1. Si0.5Ge0.5(100), with OH on each dimer's Si and H on its Ge, on alternate sides of the row, surface Ge atom (bonded to H and 2 Ge, and to C of the adsorbate; 1.4 Å below the adsorbate-free surface's top heavy atom) beside reacted acetylacetone (enol) (inserted into a surface Ge-Si bond), coverage 0.82 per nm²: PBEsol ΔSCF on r2SCAN+rVV10 geometries (remark: one random arrangement of the alloy; a 3p hole stands in for the 3d one; other products may be lower) EB(Ge 3d5/2) (adsorbate-free surface E_vac = 0, calibrated to one experimental line) 33.67 eV, ΔEB(Ge 3d5/2) relative to the substrate line 0.30 eV
2. elementary step CHNH* → CNH* + H* on the Ni-terminated (100) surface of δ-Ni2Si (axes b < a < c): rev-vdW-DF2 (remark: not checked against measurements) energy change of the surface reaction, each species adsorbed on its own 0.32 eV
3. Q³ α-cristobalite SiO2(101) surface (4.9 SiOH nm⁻²), band of the O-H stretch of OH bonded to Hf and Si (one mode per cell) at the reacting site before the step Hf-O-H* + SiH3(NiPr2) → Hf-O-SiH3* + HNiPr2 (earlier: HfCl4 binds at O-H and loses Cl as HCl, then H2O replaces the grafted group's Cl with OH, releasing HCl (three times)), 1.6 nm² cell: DFT (PBEsol) mean internuclear distance r of the bonds taking part in the stretch 0.982 Å
4. Cl-doped SnO2 (P42/mnm, 1.56% of O sites substituted, 8.6×10²⁰ cm⁻³), periodic array of neutral dopants, at the undoped r2SCAN lattice, site symmetry mm2, no spin-orbit coupling: TASK on r2SCAN geometries (remark: the same calculation in HSE06 missed its lab check; another form is close in energy, and other methods may prefer it) BM shift (undoped host, RBA, same electron density n) 1.202 eV, electron optical mass (pristine host, rigid-band model, same carrier concentration) 0.388 m_0, unscreened ħω_p (undoped host, rigid bands, same electron concentration) 1.75 eV
5. Ru2Si (Pnma), 0.2 at.% excess Ru: RPBE + transition-state theory with r2SCAN vibrations (remark: the same calculation in r2SCAN missed its lab check on diffusion in compounds; a lower path may exist) Ea of the formula-unit net-transport diffusivity (not tracer) at 300 °C, ∥ c 4.23 eV, log10 of the mass-transport (not tracer) diffusion coefficient of whole formula units in cm²/s at 100 °C along the c axis -54.4, log10 of the mass-transport (not tracer) diffusion coefficient of whole formula units in cm²/s at 300 °C along the c axis -34.8, log10 of the mass-transport (not tracer) diffusion coefficient of whole formula units in cm²/s at 400 °C along the c axis -29.3
6. F-43m InAs host with germanium incorporated at 3.12% of the indium lattice positions (5.6×10²⁰ cm⁻³), periodic array of neutral dopants, at the undoped r2SCAN+rVV10 lattice, no spin-orbit coupling: TASK on r2SCAN geometries (remark: not checked against measurements; the sampled k-points may miss some valleys) Fermi energy measured from the bottom of the conduction band in the dopant-free host with as many added electrons and a uniform neutralizing background 1.258 eV
7. gaseous CoF(NH2), name: amidofluorocobalt: ωB97X-D3(BJ) Hirshfeld partial charge on cobalt 0.55 e, Hirshfeld partial charge on fluorine -0.37 e, Hirshfeld charge of the amido ligand -0.18 e, net Hirshfeld spin population at the Co site 2.73, net Hirshfeld spin population at the F site 0.08, net spin population on the amido moiety in the Hirshfeld scheme 0.19
8. Al-doped, O-deficient anatase TiO2 (2 Al_Ti + 1 V_O in 8 f.u.), one quasi-random cell, stress-free: DFT (PBEsol) (remark: the same calculation in r2SCAN+rVV10 missed its lab check; the anatase cell is partly reconstructed; these methods wrongly put other TiO2 phases below rutile) ΔE_tot w.r.t. the rutile-type phase -70.0 meV per formula unit
9. SiCl3⁻ + SiHCl2 channel of dissociative attachment to Si2HCl5 in the gas phase, parent molecule: pentachlorodisilane: r2SCAN-D4//ωB97X-D3(BJ) (remark: not checked against measurements) thermodynamic energy threshold E_thr at 0 K 0.29 eV
10. the reaction CH3NHCH2* → CH3NHCH* + H* on Mo(110): r2SCAN+rVV10//rev-vdW-DF2 (remark: not checked against measurements) energy change of the surface reaction, each species adsorbed on its own -0.43 eV
11. CdI2-type HfS2, tungsten at an interstitial site (W_i): DD-RSH-CAM (remark: this charge state isn't settled) closest tungsten–sulfur distance, charge state +4 2.44 Å, closest tungsten–sulfur distance, charge state +3 2.48 Å, closest tungsten–sulfur distance, charge state +2 2.49 Å, closest tungsten–sulfur distance, charge state +1 2.49 Å, closest tungsten–sulfur distance, charge state 0 2.49 Å
12. gas-phase reaction Si3H8 → SiH3SiH2 + SiH3: a collision-limit estimate on r2SCAN-D4//PBE0-D3(BJ) with Lindemann falloff (remark: not checked against measurements) lg(k_upper / s⁻¹) at 300 °C, 100 Pa of N2 -7.8